Computed values

formula & system & method & remark & reaction energy ΔE of the surface conversion [eV] \\
\hline
clean rutile SnO2(110) surface & reaction Sn* + 2 In(CH3)3(g) → [2 In in Sn's place, with 2 CH3 adsorbed]* + Sn(CH3)4(g) at a top Sn atom (originally bonded to 5 O), lateral cell area of 1.29 nm² & rev-vdW-DF2//r2SCAN+rVV10 & not checked against measurements; a state may be metastable; sensitive to the slab's thickness & -3.85 \\
pristine (0001) facet of h-La2O3 & reaction La* + HfCl4(g) → [1 Hf in La's place, with 1 Cl adsorbed]* + LaCl3(g) at a top La atom (originally bonded to 6 O), lateral cell area of 1.20 nm² & RPBE//r2SCAN+rVV10 & not checked against measurements & -0.47 \\
clean bixbyite Sc2O3(111) & reaction Sc* + WCl6(g) → [1 W in Sc's place, with 3 Cl adsorbed]* + ScCl3(g) at a top Sc atom (originally bonded to 5 O), lateral cell area of 1.67 nm² & ωB97M-V//r2SCAN+rVV10 & not checked against measurements & -5.98 \\
pristine CoO(100) surface & reaction Co* + WCl6(g) → [1 W in Co's place, with 4 Cl adsorbed]* + CoCl2(g) at a top Co atom (originally bonded to 5 O), lateral cell area of 1.42 nm² & RPBE//r2SCAN+rVV10 & not checked against measurements & -3.09 \\
pristine CuO(111) surface & reaction Cu* + BF3(g) → [1 B in Cu's place, with 1 F adsorbed]* + CuF2(g) at a top Cu atom (originally bonded to 3 O), lateral cell area of 1.39 nm² & RPBE//r2SCAN+rVV10 & not checked against measurements; its electronic state is in doubt; r2SCAN+rVV10 distorts this crystal's cell & 2.58 \\